Task: estimate the HSE06 hybrid DFT result for the (110) surface of YWN$_{3}$ (C2/c) (terminated by half a layer of N, with Y beneath, from the bulk band edges).
Answer: E$_{vac}$ − E$_{CBM}$ 3.08 eV

Q: What does HSE06 hybrid DFT give for Li on Al's site next to Y on Al's site in wurtzite AlN (P63mc) (remark: the host may rearrange around Li_Al–Y_Al(+2); shallow levels aren't counted)?
A: The highest thermodynamically stable charge state is 2 e.

Q: What does r2SCAN with HSE06 band edges give for the point defect $\mathrm{In_{i}}$ in Bi$_{3}$In$_{5}$S$_{12}$ (C2/m) (remark: further charges may be stable)?
A: The zero-phonon line (ZPL) for hole capture at q = +1 is 1.12 eV, the relaxation energy for hole capture in charge state +1 is 0.47 eV, the average phonon energy for hole capture in charge state +1 is 21 meV, the Huang–Rhys factor (lower bound) for hole capture in the +1 charge state is 23.0, the classical hole capture barrier from the configuration coordinate diagram (initial charge +1) is 0.22 eV and the PL peak position for radiative hole capture by the +1 charge state is 0.65 eV.

Task: estimate the r2SCAN meta-GGA result for the (10-10) surface of w-boron nitride (BN-terminated, with BN beneath).
Answer: γ$_{surf}$ 2.16 J/m^2